## ordered Ge$_{0.25}$Si$_{0.75}$O$_2$ (C2/m), uniaxial strain ε = +2% along [001]
rigid-ion Morse (force field) results
average volume per atom: 8.7 Å3/atom

## SrCeCuO$_4$ (I4mm), under an applied pressure of 15 GPa
SevenNet-0 (machine-learned potential) results
average volume per atom: 11.9 Å3/atom

## Ti (P6/mmm), uniaxial strain ε = +1% along [11-20]
PET-OMAD-S (machine-learned potential) results
lowest optical-branch frequency at the BZ center (negative for an imaginary mode): 112.6 cm⁻¹

## In$_2$GaAl$_2$P$_5$ (Cm)
PET-OMAD-S (machine-learned potential) results
lowest optical-branch frequency at the BZ center (negative for an imaginary mode): 59.42 cm⁻¹